Calculations on a HfSSe (Se-Hf-S from the bottom) on HfS2 bilayer with both layers on AbC sites (stacking listed bottom to top, anions in uppercase, layers strained to a common in-plane lattice constant) with optB86b-vdW (remark: not checked against measurements) yield a valence band edge Ev relative to the vacuum above the top surface of -5.813 eV and a CBM energy referenced to the top-surface vacuum level of -5.299 eV. Calculations on 1L SiGeSeTe (SnS-type, top Si/Se, bottom Ge/Te) (relaxed from a polar initial structure) with DFT (LDA) (remark: not checked against measurements; another form is lower than the polar one) yield a valence band edge Ev relative to the vacuum above the top surface of -4.395 eV and a CBM energy referenced to the top-surface vacuum level of -3.925 eV.